Simulation summary

crystal  symmetry  system  theory  remark  result
tetragonal Nb2AlSb3  P-4m2  Si at the Sb position (SiSb) (8-fold site), 1 in 24  SG4  -  density of states within about 0.4 eV of the Fermi level 0.291 states/eV per atom
monoclinic Al8As3PSb4  C2  -  r²SCAN  -  hole mass (harmonic mean over directions) 0.281 m_e; energy of mixing from Al2AsSb and Al2PSb in the I-42d structure 1.340 meV/atom
triclinic Pd8GaTe2  P-1  (001) slab, 12.7 Å film  GGA-PBEsol  doubtful: the cells may differ in a second way, such as a distortion that only some of them made, so their differences needn't come from the stated change  work function 4.7 eV
KSnF3  R-3  (10-11) surface, 10.7 Å film  GGA-PBEsol  -  electron affinity 1.5 eV